Computed values

Formula	System	Theory	Remark	Shortest Ru–Al bond length [Å]	Length of the longest ruthenium–aluminum bond [Å]	Ru-Ru bond length (min) [Å]	Ru-Ru bond length (max) [Å]	Ru–Si bond length to the adsorbate [Å]	Ru–I bond length to the adsorbate [Å]
bare RuAl(110)	surface Ru atom (bonded to 6 Al and 4 Ru, and to Si and I of the adsorbate; 0.2 Å above the adsorbate-free surface's top heavy atom) beside reacted SiH2I2 (split into SiH (on Ru), H (on Ru), I (on Ru) and I (on Al and Ru)), coverage 1.00 per nm²	r2SCAN+rVV10	other products may be lower	2.60	2.76	2.98	3.14	2.29	2.72